Calculated properties

YInN2 (P4/mmm) / DFT (PBEsol) / bulk elastic modulus: 166 GPa
Fe7Co5Ni2 (P2/m), +2% uniaxial strain along [001], other dimensions held / DFT (PBEsol) / theoretical energy band gap: 0.00 eV
Ba4Mg3Fe2As6 (Cmcm) / DFT (PBE) / lattice parameter a: 4.531 Å / cell length b: 20.07 Å / lattice constant c: 17.45 Å
orthorhombic cobalt ditelluride (Pnnm) / rev-vdW-DF2 / density of states at the Fermi level: 0.998 states/eV per atom
Zn2In2O5 (P63/mmc), +1% biaxial strain in the (0001) plane / DFT (PBEsol) / εzz (z normal to the (0001) plane): -0.853 %
CaPbRu2O6 (P4/mmm) / MACE-MPA-0 (machine-learned potential) / cell volume per atom: 12.5 Å³ per atom
ordered Hf0.25Ti0.25Zr0.5O2 (P-1), -1.5% biaxial strain in the (001) plane / r2SCAN meta-GGA / strain energy: 6.612 meV atom⁻¹ / direction-averaged in-plane stress σip (positive for tension): -5.645 GPa
SnSi2C3 (P3m1), -3% biaxial strain in the (0001) plane, other dimensions held / DFT (PBE) / softest optical mode frequency at q = 0 (negative if unstable): 117.5 1/cm